LDA gives As3PTe6 [Cm] (remark: doubtful: it includes the strain energy of another functional's geometry) an excess enthalpy over a mechanical mixture of C2/m As2Te3 and C2/m P2Te3 of 5.462 meV/atom.